Relaxed structures from a DFT study of these cases:
- W on Ga's site with added H near the interface of amorphous HfO2 on amorphous InGaZnO4
- W on Ga's site near the interface of amorphous HfO2 on amorphous InGaZnO4

They can include metastable forms and reference structures, such as a clean host or a free molecule. Learned potentials proposed many of the starting structures, and made any amorphous part.

A periodic cell (Ga19HHf40In20O160WZn20, charge +3, net moment 1 μB), relaxed in r2SCAN:
261
Lattice="11 0 0 0 11 0 0 0 26.3517" pbc="T T T"
O 7.876 1.045 0.066
O 6.053 8.407 0.101
In 1.724 9.324 0.231
O 4.392 5.698 0.433
O 5.195 0.081 0.466
Ga 0.877 4.341 0.713
O 3.439 8.274 0.659
In 9.543 2.156 0.884
O 10.391 5.601 0.879
Zn 5.234 2.015 0.974
O 0.217 7.963 1.127
O 7.645 9.767 1.537
O 7.198 5.445 1.645
Zn 6.99 7.512 1.573
In 4.85 9.562 1.821
In 1.9 1.042 1.905
In 9.708 9.543 1.862
O 0.753 10.293 1.862
O 0.761 2.836 1.978
O 1.847 5.359 1.998
Zn 7.265 0.584 2.071
O 3.671 2.163 2.195
Ga 9.006 5.509 2.216
In 3.629 6.61 2.163
O 8.784 7.445 2.318
O 6.59 2.411 2.377
Ga 0.659 6.773 2.485
O 9.229 3.669 2.621
O 9.238 0.889 2.666
Zn 6.154 4.224 2.738
O 5.355 7.728 2.766
O 3.224 10.452 2.838
Zn 2.957 3.79 2.875
O 2.009 7.813 3.149
O 5.868 10.836 3.417
O 4.545 4.889 3.472
O 10.468 5.925 3.647
Ga 1.65 9.61 3.568
Zn 4.274 0.958 3.695
Zn 8.138 2.456 3.792
In 0.107 3.84 3.769
O 10.32 9.274 3.939
O 1.238 0.593 4.096
O 7.671 5.915 4.529
In 9.104 7.581 4.508
In 10.196 0.368 4.571
O 2.002 3.958 4.583
In 5.792 7.05 4.683
Ga 6.835 10.303 4.858
O 3.699 6.755 5.019
O 7.244 8.562 5.027
O 6.882 3.136 5.135
O 10.224 2.614 5.179
O 8.193 0.562 5.258
O 3.771 1.735 5.398
In 3.665 4.72 5.542
O 2.077 9.399 5.451
Ga 7.298 4.734 5.889
In 2.044 0.614 6.056
Zn 5.472 2.107 6.067
Ga 3.009 7.97 6.151
O 5.988 0.04 6.363
O 5.66 5.487 6.366
O 9.929 7.504 6.467
O 10.973 10.727 6.487
Zn 0.405 8.787 6.652
O 4.73 8.445 6.796
Ga 10.689 3.03 6.9
Ga 7.753 0.956 7.053
O 0.126 4.733 7.425
O 8.365 4.885 7.407
O 1.82 7.407 7.43
Ga 9.815 6.05 7.523
Ga 4.856 10.129 7.48
O 1.036 1.899 7.595
O 3.29 4.361 7.594
O 9.235 2.149 7.742
Zn 5.645 6.956 7.653
O 3.14 10.758 7.721
O 6.484 2.198 7.753
Zn 1.791 5.577 8.088
O 8.444 10.62 8.141
In 10.422 0.387 8.399
O 7.208 7.299 8.725
O 0.594 9.524 8.834
In 7.902 3.408 8.902
Zn 2.165 2.316 9.048
Ga 4.464 4.404 9.056
O 5.672 10.363 9.114
O 4.58 6.31 9.186
Ga 2.359 10.01 9.234
O 10.221 6.622 9.316
In 7.527 9.224 9.273
Zn 5.559 1.331 9.448
O 4.039 2.647 9.577
O 6.215 4.444 9.928
Ga 10.829 8.266 9.905
O 3.588 8.832 9.96
O 2.222 5.575 10.112
O 2.217 0.465 10.31
O 7.18 1.975 10.308
O 10.101 0.835 10.388
Ga 3.301 7.045 10.382
In 6.374 6.525 10.52
O 9.038 3.943 10.657
O 9.321 9.02 10.682
O 1.38 2.813 10.815
Ga 9.633 5.672 10.803
O 1.291 8.012 11.12
O 6.454 8.769 11.134
Ga 4.84 9.83 11.069
O 5.09 0.626 11.406
In 8.327 0.709 11.377
Zn 0.699 0.962 11.463
In 3.444 1.87 11.573
Ga 1.663 4.456 11.557
Zn 6.76 3.34 11.695
O 8.19 6.436 11.653
O 4.583 6.71 11.833
H 10.445 9.818 11.812
O 0.013 5.317 11.96
O 3.42 3.96 12.127
In 8.263 8.472 12.483
O 0.132 10.011 12.499
In 9.788 3.271 12.564
O 3.933 9.309 12.681
O 7.888 2.167 12.935
Ga 4.447 5.206 12.89
W 1.163 8.292 12.957
O 8.164 10.513 13.024
O 10.738 1.558 13.128
O 6.163 4.514 13.113
O 2.587 1.041 13.275
O 10.52 7.594 13.425
Zn 5.296 8.146 13.396
O 2.077 6.634 13.452
O 1.086 3.851 13.593
Zn 7.686 5.798 13.757
O 7.037 7.605 13.842
O 9.352 4.674 14.013
Zn 10.077 10.856 13.968
Zn 3.402 10.425 14.135
Hf 0.255 5.627 14.201
Hf 1.39 2.067 14.524
Hf 7.301 1.05 14.683
O 4.273 5.558 14.72
O 1.796 8.845 14.672
O 5.556 2.284 15.091
O 4.624 8.316 15.258
O 0.531 0.284 15.432
Hf 3.023 7.125 15.369
Hf 5.647 4.255 15.451
O 8.805 10.935 15.457
O 7.313 5.241 15.681
O 5.947 10.846 15.673
O 8.306 2.43 15.751
O 1.64 5.644 15.84
O 2.805 2.644 15.856
O 10.976 2.793 15.895
O 10.193 6.04 15.905
O 3.196 10.801 15.995
Hf 9.15 4.299 16.243
Hf 9.895 1.19 16.604
Hf 4.45 1.278 16.566
Hf 5.82 9.046 16.766
Hf 1.234 9.809 16.772
O 7.489 8.058 16.932
O 2.339 7.909 17.114
O 10.762 8.292 17.13
O 5.328 4.294 17.347
Hf 1.745 3.399 17.522
Hf 0.558 6.447 17.488
O 10.855 4.364 17.643
O 5.019 7.403 17.807
O 10.503 10.664 17.807
O 5.819 1.484 18.018
O 8.27 4.66 17.973
Hf 6.733 6.14 18.174
Hf 9.004 8.774 18.164
O 9.285 2.009 18.32
O 3.437 2.3 18.269
O 2.233 10.33 18.341
O 5.083 9.933 18.474
O 7.947 10.441 18.532
O 2.087 5.194 18.552
O 0.987 2.048 18.694
Hf 3.521 8.527 19.03
Hf 5.201 3.226 19.176
O 8.093 7.218 19.222
Hf 9.837 3.785 19.335
O 10.559 6.164 19.313
Hf 9.672 0.427 19.675
Hf 2.541 0.875 19.723
O 5.817 5.316 19.695
O 1.632 7.807 19.664
Hf 6.308 0.275 19.757
O 9.968 9.052 19.953
O 6.828 2.5 20.161
O 4.545 1.289 20.363
Hf 1.376 5.809 20.402
O 8.612 4.774 20.531
O 0.527 0.2 20.623
O 4.256 7.604 20.626
O 3.001 9.946 20.595
O 0.409 4.076 20.731
O 9.693 2.216 20.775
O 4.153 3.841 20.794
O 8.099 0.189 20.922
Hf 9.242 6.666 20.946
Hf 0.767 9.153 21.064
O 2.264 2.034 21.402
O 5.98 9.934 21.418
Hf 4.671 5.731 21.602
Hf 7.528 3.531 21.75
O 0.151 7.047 21.742
Hf 0.376 2.26 21.902
O 7.91 7.837 21.857
O 2.548 5.958 21.992
Hf 4.123 2.349 22.339
O 6.516 5.207 22.275
Hf 4.178 9.24 22.256
Hf 7.893 9.786 22.396
O 2.08 8.704 22.589
O 10.081 9.567 22.555
O 4.026 0.232 22.834
O 6.159 2.421 22.876
O 8.961 5.646 22.855
O 5.085 7.394 23.069
O 4.151 4.301 23.211
O 8.714 2.901 23.263
O 0.606 0.827 23.453
O 0.417 3.417 23.531
Hf 1.532 6.984 23.475
Hf 7.25 6.728 23.558
O 8.517 0.117 24.01
O 7.25 8.765 24.108
O 3.269 2.125 24.302
Hf 9.697 4.419 24.356
Hf 10.396 10.424 24.378
O 3.962 9.268 24.494
O 6.122 0.303 24.561
Hf 7.309 1.991 24.588
O 0.093 6.027 24.593
O 2.95 6.348 24.709
Hf 4.127 0.241 24.867
O 5.887 5.847 24.867
O 0.616 8.627 24.879
Hf 1.21 2.062 25.013
Hf 4.006 4.346 25.182
O 8.487 6.339 25.259
Hf 4.583 7.427 25.304
O 8.254 3.591 25.625
O 5.579 3.061 25.718
Hf 7.272 10.022 25.79
O 10.799 0.797 25.925
O 10.75 3.338 25.922
Hf 10.156 7.272 25.867
O 9.303 9.246 25.9
O 2.267 3.689 26.016
O 2.386 0.387 26.115
Zn 6.885 4.851 26.194

A periodic cell (Ga19HHf40In20O160WZn20, charge +3, net moment 1 μB), relaxed in r2SCAN:
261
Lattice="11 0 0 0 11 0 0 0 26.3517" pbc="T T T"
O 7.935 1.072 0.058
O 6.058 8.405 0.13
In 1.728 9.288 0.278
O 4.438 5.693 0.431
O 5.201 0.126 0.508
Ga 0.793 4.348 0.702
O 3.444 8.236 0.688
O 10.266 5.55 0.788
In 9.598 2.101 0.953
Zn 5.223 2.079 1.058
O 0.189 7.901 1.182
O 7.619 9.794 1.53
Zn 6.933 7.489 1.625
O 7.132 5.421 1.72
In 4.834 9.587 1.835
In 1.858 1.026 1.917
In 9.675 9.527 1.907
O 0.749 10.245 1.879
O 0.687 2.819 1.951
O 1.775 5.372 1.968
Zn 7.264 0.623 2.051
O 3.609 2.173 2.201
Ga 8.969 5.499 2.164
In 3.638 6.551 2.182
O 6.611 2.431 2.401
O 8.711 7.432 2.377
O 9.275 0.788 2.639
O 9.181 3.654 2.623
Ga 0.667 6.789 2.584
O 5.3 7.763 2.802
O 3.199 10.456 2.843
Zn 2.874 3.786 2.886
Zn 6.152 4.218 2.99
O 2.054 7.77 3.245
O 5.806 10.904 3.382
O 4.425 4.869 3.471
O 10.392 5.921 3.634
Ga 1.637 9.603 3.589
Zn 4.208 0.996 3.719
In 0.033 3.837 3.755
Zn 8.12 2.492 3.887
O 10.344 9.245 3.951
O 1.221 0.631 4.08
In 10.177 0.367 4.56
O 1.894 4.015 4.569
In 9.058 7.59 4.559
In 5.742 7.372 4.778
Ga 6.811 10.471 4.82
O 7.406 6.095 4.868
O 6.72 3.344 5.009
O 7.299 8.762 4.957
O 8.138 0.756 5.195
O 10.15 2.643 5.169
O 3.826 6.641 5.254
O 3.711 1.895 5.39
O 2.124 9.442 5.427
In 3.578 4.574 5.606
In 2.01 0.655 6.057
Zn 5.446 2.182 6.061
Ga 7.109 4.766 6.101
Ga 2.98 7.983 6.132
O 5.904 0.137 6.31
O 10.963 10.728 6.425
O 9.884 7.533 6.492
O 4.758 8.502 6.716
Zn 0.365 8.802 6.727
Ga 10.656 3.115 6.881
Ga 7.73 1.033 7.044
O 5.461 5.02 6.977
O 1.786 7.487 7.404
Ga 4.788 10.202 7.44
O 1.007 1.956 7.535
O 0.039 4.805 7.492
O 8.331 4.911 7.472
Ga 9.723 6.132 7.619
O 9.216 2.194 7.689
O 6.499 2.292 7.695
O 3.027 4.311 7.677
Zn 5.496 6.96 7.665
O 3.057 10.753 7.719
O 8.401 10.626 8.014
Zn 1.694 5.703 8.133
In 10.387 0.427 8.298
Ga 4.684 4.386 8.746
O 7.102 7.34 8.669
Zn 2.253 2.742 8.777
O 0.495 9.585 8.813
In 7.96 3.407 8.948
O 5.591 10.419 9.069
O 4.523 6.263 9.209
In 7.401 9.28 9.197
Ga 2.268 10.02 9.263
O 10.107 6.788 9.391
Zn 5.532 1.347 9.464
O 4.119 2.698 9.482
O 6.282 4.455 9.929
O 3.527 8.814 9.937
Ga 10.658 8.488 10.038
O 2.019 5.798 10.119
O 10.056 1.038 10.214
O 7.189 1.919 10.263
Ga 3.309 7.036 10.41
O 2.229 0.366 10.462
In 6.358 6.515 10.493
O 1.465 2.906 10.627
O 9.068 9.254 10.644
O 9.001 4.029 10.708
Ga 9.626 5.754 10.859
O 6.269 8.775 11.12
Ga 4.669 9.852 11.097
Zn 0.632 1.147 11.218
O 1.094 8.254 11.178
In 8.393 0.627 11.277
Ga 1.666 4.539 11.434
O 5.019 0.619 11.463
In 3.369 1.889 11.52
Zn 6.784 3.336 11.627
O 8.166 6.544 11.693
O 4.579 6.649 11.872
O 0.006 5.268 11.994
O 3.342 3.976 12.135
In 8.017 8.568 12.426
In 9.716 3.328 12.611
O 3.667 9.276 12.677
O 0.551 10.212 12.749
O 7.899 2.137 12.844
Ga 4.452 5.128 12.942
O 10.745 1.603 12.964
O 8.164 10.553 13.031
H 1.269 10.862 12.975
O 6.217 4.472 13.119
W 1.288 8.328 13.059
O 2.097 6.69 13.182
O 2.486 1.06 13.33
Zn 5.055 8.047 13.347
O 10.664 7.689 13.476
O 1.057 3.895 13.758
Zn 7.629 5.924 13.805
O 6.87 7.687 13.883
Zn 10.049 10.919 13.864
O 9.29 4.82 13.98
Hf 0.375 5.703 14.177
Zn 3.376 10.431 14.205
Hf 7.169 1.03 14.505
Hf 1.255 2.08 14.56
O 5.317 2.043 14.729
O 1.753 8.982 14.717
O 4.442 5.342 14.784
O 4.486 8.308 15.234
Hf 5.928 3.909 15.312
O 8.705 0.065 15.403
O 0.498 0.294 15.517
O 10.415 2.614 15.546
O 7.704 2.703 15.569
O 5.951 10.773 15.65
O 1.798 5.919 15.716
O 7.299 5.328 15.857
O 10.277 5.988 15.88
O 2.535 2.574 16.007
Hf 9.218 4.217 16.071
Hf 3.693 6.738 16.098
O 3.215 10.838 16.067
Hf 4.488 1.335 16.547
Hf 9.849 1.022 16.651
Hf 5.884 9.003 16.654
Hf 1.374 9.812 16.769
O 7.63 8.165 16.92
O 4.997 3.511 16.98
O 10.871 8.279 17.117
O 2.502 7.967 17.287
O 0.154 4.197 17.419
Hf 0.639 6.402 17.372
O 5.214 6.991 17.363
Hf 2.027 3.4 17.768
O 8.653 4.668 17.895
Hf 7.149 6.088 17.903
O 10.636 10.634 17.878
O 5.847 1.223 18.04
Hf 9.159 8.825 18.173
O 9.376 2.023 18.298
O 3.492 2.085 18.399
O 2.289 5.332 18.438
O 2.318 10.343 18.421
O 5.229 9.552 18.485
O 8.112 10.527 18.533
O 1.039 2.154 18.936
O 6.13 4.926 19.048
Hf 5.362 3.075 19.107
Hf 3.447 8.555 19.121
Hf 10.135 3.774 19.236
O 10.75 6.057 19.245
O 8.314 7.193 19.152
Hf 9.75 0.465 19.73
O 1.525 7.977 19.745
Hf 6.403 0.18 19.8
Hf 2.618 0.822 19.824
O 9.971 9.125 20.018
O 6.954 2.361 20.159
O 3.863 6.924 20.245
O 8.777 4.687 20.419
Hf 1.615 5.987 20.356
O 4.662 1.197 20.452
O 0.615 0.187 20.691
O 4.366 3.819 20.748
O 0.639 4.16 20.706
O 3.217 9.883 20.67
O 9.806 2.267 20.775
Hf 9.348 6.558 20.892
O 8.173 0.148 20.979
Hf 0.683 9.175 21.202
O 6.033 9.828 21.445
O 2.387 2.029 21.487
Hf 7.677 3.514 21.685
Hf 4.569 5.646 21.748
O 0.183 7.032 21.747
O 8.046 7.772 21.844
Hf 0.492 2.388 21.895
O 6.539 5.217 22.078
O 2.475 5.821 22.152
Hf 4.242 2.33 22.352
Hf 4.219 9.34 22.424
Hf 7.958 9.71 22.413
O 2.142 8.686 22.631
O 10.126 9.511 22.634
O 8.942 5.502 22.776
O 4.108 0.273 22.927
O 6.261 2.464 22.873
O 5.027 7.4 22.941
O 8.814 2.84 23.248
O 4.171 4.252 23.24
O 0.602 0.856 23.465
Hf 7.269 6.676 23.482
Hf 1.533 6.963 23.516
O 0.483 3.461 23.557
O 8.536 0.066 24.027
O 7.193 8.728 24.081
O 3.299 2.143 24.362
Hf 9.678 4.428 24.372
Hf 10.425 10.442 24.437
O 6.152 0.336 24.605
Hf 7.389 1.99 24.563
O 0.092 6.025 24.608
O 4.024 9.306 24.576
O 2.971 6.355 24.748
O 5.89 5.872 24.814
O 0.626 8.632 24.928
Hf 4.16 0.306 24.989
Hf 1.213 2.06 25.016
O 8.514 6.384 25.137
Hf 3.952 4.33 25.22
Hf 4.611 7.426 25.337
O 8.142 3.685 25.521
O 5.52 3.097 25.785
Hf 7.287 10.018 25.79
O 10.688 3.286 25.905
Hf 10.146 7.277 25.871
O 9.296 9.239 25.915
O 10.848 0.765 25.967
O 2.211 3.715 26.033
O 2.395 0.369 26.154
Zn 6.73 4.807 26.272

A periodic cell (Ga19HHf40In20O160WZn20, charge +4), relaxed in r2SCAN:
261
Lattice="11 0 0 0 11 0 0 0 26.3517" pbc="T T T"
O 7.849 1.076 0.056
O 5.995 8.43 0.135
In 1.68 9.333 0.234
O 4.355 5.701 0.429
O 5.16 0.115 0.456
Ga 0.781 4.358 0.698
O 3.381 8.273 0.675
O 10.275 5.587 0.811
In 9.516 2.147 0.9
Zn 5.178 2.052 1.003
O 0.166 7.939 1.175
O 7.603 9.793 1.542
Zn 6.909 7.519 1.61
O 7.098 5.447 1.742
In 4.799 9.593 1.802
In 1.846 1.044 1.891
O 0.678 2.828 1.945
In 9.658 9.536 1.901
O 0.728 10.271 1.886
Zn 7.226 0.618 2.046
O 1.75 5.374 1.986
O 3.597 2.185 2.195
Ga 8.943 5.518 2.158
In 3.594 6.571 2.157
O 6.574 2.434 2.34
O 8.686 7.439 2.383
O 9.169 3.684 2.604
Ga 0.631 6.8 2.564
O 9.229 0.875 2.668
O 5.253 7.768 2.797
O 3.199 10.484 2.833
Zn 2.855 3.807 2.865
Zn 6.122 4.193 2.946
O 2.027 7.768 3.247
O 5.802 10.907 3.385
O 4.426 4.854 3.485
O 10.377 5.934 3.646
Ga 1.668 9.608 3.576
Zn 4.217 1.028 3.707
In 0.016 3.84 3.739
Zn 8.137 2.438 3.799
O 10.294 9.254 3.958
O 1.243 0.594 4.109
In 10.207 0.349 4.578
O 1.88 3.964 4.57
In 9.04 7.574 4.56
In 5.712 7.264 4.732
Ga 6.809 10.405 4.799
O 7.401 6.034 4.87
O 6.78 3.227 4.992
O 7.248 8.684 4.967
O 8.18 0.633 5.217
O 10.174 2.612 5.164
O 3.812 6.542 5.295
O 3.756 1.909 5.426
O 2.168 9.399 5.421
In 3.585 4.455 5.604
In 2.054 0.592 6.068
Zn 5.533 2.079 6.073
Ga 7.163 4.66 6.06
Ga 2.982 7.914 6.131
O 5.904 0.059 6.292
O 9.884 7.505 6.498
O 0.005 10.693 6.493
O 4.78 8.377 6.72
Zn 0.366 8.771 6.738
Ga 10.729 3.079 6.857
Ga 7.895 0.955 7.036
O 5.515 4.876 6.95
O 8.405 4.798 7.411
Ga 4.826 10.086 7.388
O 1.079 1.915 7.519
O 0.083 4.774 7.474
O 1.804 7.485 7.452
Ga 9.736 6.079 7.6
Zn 5.568 6.827 7.611
O 9.341 2.119 7.714
O 6.647 2.17 7.684
O 3.064 4.299 7.693
O 3.106 10.638 7.728
Zn 1.714 5.67 8.141
O 8.515 10.592 8.096
In 10.508 0.428 8.413
O 7.224 7.173 8.567
Zn 2.346 2.704 8.723
Ga 4.78 4.255 8.726
In 8.062 3.338 8.944
O 0.542 9.535 8.919
O 5.684 10.221 9.002
In 7.527 9.11 9.082
O 4.263 2.49 9.229
O 4.658 6.138 9.188
Ga 2.35 9.874 9.251
Zn 5.752 1.216 9.357
O 10.175 6.746 9.36
O 6.386 4.336 9.92
O 3.531 8.664 10.049
O 2.053 5.688 10.142
Ga 10.632 8.442 10.072
O 7.356 1.821 10.287
O 10.204 1.013 10.38
Ga 3.418 6.845 10.352
In 6.519 6.395 10.46
O 2.393 0.101 10.565
O 1.642 2.676 10.59
O 9.21 3.974 10.577
O 9.053 9.253 10.636
Ga 9.874 5.664 10.846
Ga 4.942 9.728 10.89
O 6.42 8.574 10.976
O 5.229 0.486 11.269
In 8.491 0.47 11.339
In 3.565 1.714 11.331
Zn 0.816 0.804 11.38
Ga 1.873 4.298 11.42
O 0.79 7.921 11.401
O 3.771 3.852 11.593
O 8.363 6.447 11.622
Zn 6.858 3.146 11.66
O 4.588 6.596 11.845
O 0.179 4.997 12.014
H 3.29 8.779 12.254
In 9.904 3.177 12.421
In 8.063 8.534 12.486
O 0.261 10.102 12.538
Ga 4.536 4.978 12.735
O 4.036 9.221 12.681
O 8.16 2.092 12.877
O 6.29 4.385 13.036
O 0.206 1.721 13.084
O 7.944 10.522 13.078
W 0.569 8.374 13.211
O 3.047 1.016 13.328
O 1.944 3.885 13.436
Zn 5.112 7.706 13.517
Zn 7.942 5.774 13.559
O 1.563 6.834 13.602
O 9.925 7.925 13.623
O 6.943 7.426 13.742
Zn 10.647 0.07 14.046
O 9.596 4.612 13.962
Zn 3.225 10.257 14.198
Hf 0.643 5.198 14.296
Hf 1.841 2.128 14.44
O 4.344 5.409 14.525
Hf 7.709 0.97 14.654
O 1.484 9.184 14.656
O 5.952 2.258 15.013
Hf 5.85 4.24 15.222
O 4.56 7.965 15.349
O 9.344 0.094 15.387
O 7.48 5.239 15.467
O 0.98 0.515 15.611
O 0.396 3.156 15.59
O 8.714 2.49 15.739
O 10.488 6.038 15.809
O 6.39 10.834 15.76
O 3.192 2.557 15.929
O 1.951 5.353 16.043
O 3.828 10.481 16.004
Hf 9.244 4.414 16.123
Hf 4.783 1.213 16.328
Hf 3.709 6.463 16.366
Hf 10.35 1.46 16.706
Hf 5.604 9.157 16.691
Hf 1.118 9.728 16.793
O 5.107 4.886 16.992
O 7.283 8.103 17.017
O 2.256 7.839 17.131
O 10.655 8.282 17.184
Hf 1.877 3.542 17.408
Hf 0.576 6.475 17.478
O 10.86 4.321 17.643
O 10.445 10.69 17.767
O 8.23 4.795 17.855
O 4.787 7.421 17.855
O 5.673 1.668 17.979
O 0.978 1.898 18.125
Hf 6.774 6.238 18.159
Hf 8.906 8.876 18.16
O 2.253 10.354 18.249
O 9.311 2.065 18.337
O 5.093 9.948 18.517
O 3.272 2.697 18.587
O 2.13 5.366 18.581
O 7.881 10.547 18.592
Hf 3.398 8.641 19.092
Hf 5.129 3.339 19.231
Hf 9.757 3.87 19.313
O 10.515 6.181 19.29
O 8.066 7.307 19.251
Hf 2.461 0.978 19.626
O 5.736 5.351 19.581
Hf 9.539 0.493 19.666
O 1.538 7.909 19.716
Hf 6.223 0.298 19.821
O 9.893 9.161 19.936
O 6.758 2.545 20.172
O 4.481 1.329 20.342
Hf 1.308 5.874 20.406
O 0.457 0.33 20.523
O 8.492 4.848 20.467
O 0.401 4.069 20.615
O 2.91 10.063 20.595
O 4.172 7.692 20.671
O 9.59 2.317 20.799
O 4.181 3.897 20.882
O 8.018 0.262 20.985
Hf 9.187 6.701 20.955
Hf 0.671 9.267 21.083
O 2.201 2.085 21.348
O 5.917 9.976 21.437
Hf 4.597 5.804 21.651
O 0.075 7.08 21.749
Hf 7.503 3.565 21.765
Hf 0.31 2.305 21.89
O 7.886 7.877 21.888
O 2.477 5.997 22.002
O 6.453 5.259 22.245
Hf 4.059 2.384 22.347
Hf 4.091 9.289 22.276
Hf 7.833 9.828 22.427
O 10.051 9.619 22.542
O 2.009 8.76 22.583
O 3.971 0.279 22.842
O 8.886 5.608 22.819
O 6.096 2.484 22.88
O 5.013 7.426 23.091
O 4.072 4.357 23.236
O 8.648 2.914 23.309
O 0.545 0.857 23.429
O 0.358 3.455 23.512
Hf 1.47 7.03 23.483
Hf 7.198 6.746 23.567
O 8.473 0.108 24.034
O 7.167 8.787 24.123
O 3.206 2.165 24.307
Hf 9.607 4.463 24.392
Hf 10.351 10.45 24.395
O 3.91 9.307 24.504
O 6.08 0.338 24.554
Hf 7.228 2.055 24.615
O 0.038 6.055 24.579
O 2.887 6.397 24.726
Hf 4.084 0.281 24.88
O 5.85 5.883 24.885
O 0.571 8.647 24.892
Hf 1.146 2.09 24.989
Hf 3.917 4.367 25.189
O 8.46 6.39 25.215
Hf 4.537 7.456 25.307
O 8.139 3.675 25.64
O 5.495 3.08 25.725
Hf 7.229 10.051 25.793
O 10.776 0.797 25.925
O 10.664 3.33 25.898
Hf 10.117 7.298 25.87
O 9.261 9.259 25.915
O 2.174 3.723 26.005
O 2.344 0.401 26.119
Zn 6.716 4.843 26.294
